Simulation summary

aqueous cleavage of the Ge-O bond of GeH(GeH3)2-OH (a cluster model of germanium) by H2O2 (keeping its O-O bond), 3 added explicit waters, c(etchant) = 1 mol/L, along the associative path / B3LYP-D4/C-PCM (remark: this method missed its lab check) / Gibbs energy rise at 25 °C (between the two points that set ωB97M-V's barrier): 94.6 kJ/mol
free pair of neutral phosphorus and tin atoms, lowest-energy electronic state found / scalar-relativistic r²SCAN / highest occupied orbital energy (0.6 Å apart): -2.63 eV / highest occupied orbital energy (0.7 Å apart): -3.23 eV / highest occupied orbital energy (0.8 Å apart): -3.20 eV / highest occupied orbital energy (0.9 Å apart): -3.49 eV / highest occupied orbital energy (1 Å apart): -3.74 eV / highest occupied orbital energy (1.1 Å apart): -3.95 eV
H interstitial near the amorphous HfO2/amorphous SiO2 interface, on the a-HfO2 side, 5.5 Å from interface 2, bonds: 1 O at charge +2, 3 Hf at charge -1, Fermi level at the valence band maximum of a-HfO2, chemical potential from H2 molecules / r²SCAN (remark: one site in one model; not checked against measurements) / formation energy (charge +1): -2.73 eV / formation energy (charge -1): 3.58 eV
amorphous SiO2 with 4.1×10¹⁴ OH/cm², reaction [CHO2]* + HfCp(NMe2)3 → NMe2* + [CHO2]Hf(C5H5)(NMe2)2 (HfCp(NMe2)3 = (cyclopentadienyl)tris(dimethylamido)hafnium) at a full inhibitor layer of HCOOH (bound by HCOOH + OH* → CHO2* + H2O; 4.1 per nm²), 10 Pa gas pressure, 1.45 nm² cell / transition-state theory on r²SCAN+rVV10 (remark: not checked against measurements; one patch of a glass that a learned potential made; the slab has a lower form; with estimated vibrations) / log10 of the net rate per site in s⁻¹, ignoring competing reactions (150 °C): -15.8 / log10 of the net rate per site in s⁻¹, ignoring competing reactions (250 °C): -13.9 / log10 of the net rate per site in s⁻¹, ignoring competing reactions (350 °C): -12.6
one H trapped in an O vacancy in amorphous InGaZnO4, averaged across sites / DD-PBE0 (remark: a learned potential made the glass; not checked against measurements; in r2SCAN it would probably ionise first at some sites) / lowest single-hop barrier (charge +1, from H on metal to a hydroxyl): 1.37 eV / lowest single-hop barrier (charge +1, H moves among the metals): 1.90 eV
gaseous Cr(mmp)3, mmp: 1-methoxy-2-methyl-2-propoxo / ωB97M-V//PBE0-D3(BJ) / ground-state spin multiplicity: 4
dissociative ionization of gas-phase SbHF2 by electron impact to give SbF2⁺ + H + 2e⁻ / CCSD(T)//ωB97X-D3(BJ) (remark: not checked against measurements) / thermochemical threshold energy at 0 K: 11.31 eV
TiSi in Pnma, interstitial B, most stable site, B next to 2 Si and 4 Ti, B taken from B2H6 with release of H2 / r²SCAN+rVV10 on rescaled r²SCAN geometries (remark: not checked against measurements) / solution energy (without zero-point energy): 1.45 eV / solution energy (with zero-point energy from r2SCAN): 1.12 eV
Hf in #194, Ru dissolved / RPBE on r²SCAN geometries (remark: the same calculation in r2SCAN missed its lab check; this route is in doubt) / equilibrium activation energy of diffusion as an interstitial, from its most stable site: 1.76 eV
amorphous oxide of In and Ga in the atomic ratio 3:1, O atom (bonded to 4 In; 3.21 Å from the defect) at an O vacancy (charge +2; the missing O was bonded to 4 In; nearest metals In at 2.4 Å, In at 2.5 Å, In at 2.6 Å, In at 3.1 Å and In at 3.2 Å) / LAK on r²SCAN geometries (remark: such values missed their lab check; a learned potential made the glass; includes a lasting rearrangement of the glass) / quadrupole coupling C_Q of ¹⁷O: 3.38 MHz
gaseous ZnCl(NiPr2), name: chloro(diisopropylamido)zinc / binary-encounter-Bethe (BEB) theory on Hartree-Fock orbitals with an ωB97M-V threshold (remark: not checked against measurements) / peak total electron-impact ionization cross section: 23.2 Å² / electron energy at the peak of the ionization cross section: 78 eV
gas-phase reaction TaMe3 → TaMe2 + Me / a collision-limit estimate on r²SCAN-D4//PBE0-D3(BJ) (remark: not checked against measurements; a ground state's spin is unsure) / log10 of an upper bound on the high-pressure rate constant in s⁻¹ (200 °C): -15.6 / log10 of an upper bound on the high-pressure rate constant in s⁻¹ (300 °C): -9.9 / log10 of an upper bound on the high-pressure rate constant in s⁻¹ (400 °C): -5.8
elementary step Mo(NH2)(OH)* → Mo(NH2)* + OH* on the Mo/N termination of β-Mo2N(001) / harmonic transition-state theory on r²SCAN+rVV10//rev-vdW-DF2 (remark: the same calculation in rev-vdW-DF2 missed its lab check on barriers; the program warned about an electronic state) / log10 of the forward rate constant in s⁻¹ (200 °C): -1.7 / log10 of the forward rate constant in s⁻¹ (300 °C): 0.9 / log10 of the forward rate constant in s⁻¹ (400 °C): 2.7 / log10 of the backward rate constant in s⁻¹ (300 °C, per site at unit coverages): 9.8
the reaction CH2CH* → CH2* + CH* on Si-terminated PtSi(011) (axes b < a < c) / rev-vdW-DF2 (remark: not checked against measurements; the surface itself rearranges) / reaction energy (each species adsorbed separately): 1.36 eV
Nb4O6Sr in #123, cell and coordinates from the r²SCAN meta-GGA / HSE06 + Boltzmann transport with a constant mean free path (remark: not checked against measurements) / transverse orbital magnetoresistance Δρ/ρ (averaged over three axes, with field times mean free path at 100 T nm): 2.4 % / transverse orbital magnetoresistance Δρ/ρ (averaged over three axes, with field times mean free path at 1000 T nm): 100 % / longitudinal orbital magnetoresistance Δρ/ρ (averaged over three axes, with field times mean free path at 100 T nm): 2.0 % / longitudinal orbital magnetoresistance Δρ/ρ (averaged over three axes, with field times mean free path at 1000 T nm): 35 %
bare Cu(111), recoil ejection of Cu from the surface, kick along the outward normal to the Cu atom, which has 9 Cu-Cu bonds to the surface and is outermost, 0.66 nm² cell at 0 K, one trajectory after a recoil of 5.187 eV / r²SCAN molecular dynamics (remark: may be off, as the trajectory didn't conserve energy well) / rise of the Cu (at 14.41 fs): 0.56 Å / rise of the Cu (at 26.34 fs): 1.01 Å / rise of the Cu (at 41.77 fs): 1.55 Å / rise of the Cu (at 59.2 fs): 2.08 Å / rise of the Cu (at 76.1 fs): 2.52 Å / rise of the Cu (at 100.71 fs): 3.05 Å
H atom transfer from adsorbed CHCHCHCHCH to the Al-terminated θ-CuAl2(001) surface, leaving CHCHCCHCH* / RPBE//rev-vdW-DF2 / activation barrier from the adsorbed reactant: 1.01 eV
Al(N(CH3)2)2I/γ-TiAl(110) (Al-terminated) / r²SCAN+rVV10//rev-vdW-DF2 (remark: the same calculation in rev-vdW-DF2 missed its lab check on binding energies; the slab's lower magnetic state isn't used) / harmonic free energy of adsorption at 10 Pa (200 °C): -1.48 eV / harmonic free energy of adsorption at 10 Pa (300 °C): -1.15 eV / harmonic free energy of adsorption at 10 Pa (400 °C): -0.82 eV
amorphous In-Zn oxide (In:Zn = 1:3), O atom (bonded to 1 In and 2 Zn; 3.26 Å from the defect) at an O vacancy (charge 0; the missing O was bonded to 1 In and 3 Zn; nearest metals Zn at 1.7 Å, Zn at 1.9 Å, In at 2.2 Å, Zn at 2.4 Å and Zn at 3.1 Å) / LAK on r²SCAN geometries (remark: such values missed their lab check; a learned potential made the glass; it may ionize in a larger cell) / quadrupole coupling C_Q of ¹⁷O: 3.21 MHz
unsupported (001) nanosheet comprising 6 cationic layers of orthorhombic Pca21-ZrO2, polarization along c, 1 Cl⁻ adsorbed on the positive surface and 1 H⁺ on the negative surface per 27 Å² cell / r²SCAN+rVV10 (remark: not checked against measurements) / change from the bulk in the spacing between cation layers 1 and 2 (counted from the polarization's positive face): -6.6 % / change from the bulk in the spacing between cation layers 2 and 3 (counted from the polarization's positive face): -1.3 % / change from the bulk in the spacing between cation layers 3 and 4 (counted from the polarization's positive face): -0.8 % / change from the bulk in the spacing between cation layers 4 and 5 (counted from the polarization's positive face): 0.3 % / change from the bulk in the spacing between cation layers 5 and 6 (counted from the polarization's positive face): -1.3 %
isolated Mg adatom at a close-packed step edge of Mo(110) / transition-state theory on PBEsol with r²SCAN+rVV10's prefactor (remark: the same calculation in r2SCAN+rVV10 missed its lab check on barriers) / rate per path of hopping on the terrace (25 °C): 1.5e+09 s⁻¹ / rate per path of hopping on the terrace (100 °C): 6.7e+09 s⁻¹ / rate per path of hopping on the terrace (250 °C): 3.8e+10 s⁻¹ / rate per path of hopping on the terrace (400 °C): 1e+11 s⁻¹
aqueous Si-O bond rupture in the Si(NH2)3-OSiH3 cluster model of Si oxynitride with H3PO4 as the etching species, 3 added explicit waters, c(etchant) = 1 mol/L, along the associative path / ωB97M-V/C-PCM//B3LYP-D4 (remark: this method missed its lab check) / Gibbs energy of the reactant complex relative to the separated reactants (25 °C): -5.6 kJ/mol / Gibbs energy of the first transition state relative to the separated reactants (Si-O forms, 25 °C): 10.7 kJ/mol / Gibbs energy of the first intermediate relative to the separated reactants (adduct, 25 °C): -22.4 kJ/mol / Gibbs energy of the second intermediate relative to the separated reactants (adduct, 25 °C): 23.1 kJ/mol / Gibbs energy of the third transition state relative to the separated reactants (Si-O breaks, 25 °C): 29.7 kJ/mol / Gibbs energy of the product complex relative to the separated reactants (25 °C): -0.8 kJ/mol
clean InP(001)-2×4 with mixed dimers, neutral Zn atom on In's site, 2.77 nm² cell / r²SCAN+rVV10 (remark: this method missed its lab check) / segregation energy from the sixth atomic layer to the top atomic layer (negative if favourable): 0.06 eV / segregation energy from the sixth atomic layer to the second atomic layer (a fourfold site next to two cations) (negative if favourable): -0.05 eV / segregation energy from the sixth atomic layer to the second atomic layer (a threefold site next to one cation) (negative if favourable): -0.28 eV / segregation energy from the sixth atomic layer to the fourth atomic layer (negative if favourable): -0.12 eV
aqueous half-reaction [Pt(OH)4(H2O)2] + 2 e⁻ ⇌ [Pt(OH)4]²⁻ + 2 H2O / r²SCAN-D4/SMD//B3LYP-D4 with 12 explicit outer waters (remark: the method's mean absolute error on like measurements is 0.30 V) / standard reduction potential vs SHE: 0.22 V